Q: What does DFT-r2SCAN give for LaCr2Si2C (P4/mmm)?
A: The theoretical density is 5.74 g/cc, the signed distance to the hull of all other phases (positive above) is 26 meV/atom, the cohesive energy is 5.06 eV/atom and the electronic DOS g(EF) is 0.45 per eV per atom.

Task: estimate the DFT-r2SCAN result for In2AsS (#123).
Answer: theoretical density 6.25 g/cc, signed distance to the hull of all other phases (positive above) 109 meV/atom, cohesive energy 3.09 eV/atom and electronic DOS g(EF) 0.23 per eV per atom

Q: What does DFT-HSE06 give for Al4TiO8 (#12)?
A: The calculated minimum direct energy gap is 4.28 eV, the theoretical density is 3.58 g/cc and the signed distance to the hull of all other phases (positive above) is 18 meV/atom.

Q: What does r2SCAN with the coupling to phonons give for ScCu2 (Imma)?
A: The r2SCAN electronic specific heat coefficient γ, including any spin-orbit correction is 7.85 mJ/(mol K²).

Q: What does r2SCAN+DMFT at 600 K with J = 1 eV and a fixed double counting give for hexagonal Mn3Ge (P63/mmc) (j: 1.0, double counting: fixed, bands: r2scan, kelvin: 600, wavelength: 5000)?
A: The energy gap of the paramagnetic phase in the DMFT optical-response calculation is 0.0 eV, the reflectance at a wavelength of 5000 nm from dynamical mean-field theory is 80 %, the α(5000 nm) from DMFT is 21.9 per μm, the DMFT optical spectral weight below 0.5 eV relative to band theory is 47 %, the DMFT-calculated solar-weighted absorptance of the optically smooth metal is 44 % and the light transmittance τv (metal film, thickness 10 nm, DMFT) is 23 %.
In experiments on Mn3Ge (phase not stated), the band gap is 0 eV (a metal, no gap).

Task: estimate the DFT-r2SCAN result for Ta2Ge (#62).
Answer: cell volume per atom 16.9 Å³ per atom

Task: estimate the DFT-r2SCAN result for gamma-Sn3N4.
Answer: formation energy per atom 0.08 eV/atom

Task: estimate the G0W0@r2SCAN (with r2SCAN's spin-orbit coupling added) result for Zn4TeSe2S (I-42m).
Answer: smallest direct bandgap in single-shot GW (G₀W₀) with spin–orbit effects 2.52 eV and smallest vertical gap minus band gap by single-shot GW including spin-orbit effects 0.00 eV

Q: What does r2SCAN+rVV10 give for Cu2GeSe4 (#121)?
A: The ωp (E ∥ a) is 3.46 eV, the plasma energy along the b direction is 3.46 eV, the ωp,c is 3.34 eV and the ħω_p (largest principal component) is 3.46 eV.

Task: estimate the DFT-r2SCAN result for GaTa4Se8(100) (#216).
Answer: work function 4.68 eV

Q: What does r2SCAN+D4 give for Ac2Ge2Te (#166)?
A: The modulus of rigidity is 24 GPa and the elastic modulus (E) is 64 GPa.

Q: What does DFT-r2SCAN give for ZrTi2Ni(111) (#63) (no spin)?
A: The work function is 3.22 eV.